Compound, Case, Functional, Remark, Result
"Mo (110), bare", "reaction Ru(tmm)(CO)3 → Ru(tmm)(CO)2* + CO* (Ru(tmm)(CO)3 = tricarbonyl(trimethylenemethane)ruthenium) at a full inhibitor layer of acetylacetone (enol) (bound by Hacac → C5H7O2* + ½ H2; 3.3 per nm²), slab cell with a surface area of 1.54 nm²", r2SCAN+rVV10, an unconfirmed saddle, "qB(reacting Mo, TS) from Bader charge analysis 0.51 e; qB(reacting Ru, TS) from Bader charge analysis 0.81 e; qB(reacting C, TS) from Bader charge analysis 0.24 e"
"W (110), bare", "reaction Mo(NtBu)2(NMe2)2 → Mo(NtBu)2(NMe2)* + NMe2* (Mo(NtBu)2(NMe2)2 = bis(tert-butylimido)bis(dimethylamido)molybdenum) at a full inhibitor layer of bis(dimethylamino)dimethylsilane (bound by SiMe2(NMe2)2 → SiC4H12N* + C2H6N*; 1.3 per nm²), less one molecule per cell,, slab cell with a surface area of 1.48 nm²", r2SCAN+rVV10, "an unconfirmed saddle; the inhibitors move aside, over an unknown barrier", "qB(reacting Mo, TS) from Bader charge analysis 1.35 e; qB(reacting N, TS) from Bader charge analysis -1.19 e"
"amorphous Si3N4 with 4.3 NH2 and 4.3 NH per nm², carrying the product of Mo(CO)6 → Mo(CO)5* + CO", "reaction Mo(CO)5* + H2 → Mo(CO)4(H2)* + CO, 1.16 nm² cell", r2SCAN+rVV10, one patch of a glass that a learned potential made; the slab has a lower form, "qB(reacting Mo, TS) from Bader charge analysis 1.41 e; qB(reacting C, TS) from Bader charge analysis 1.17 e"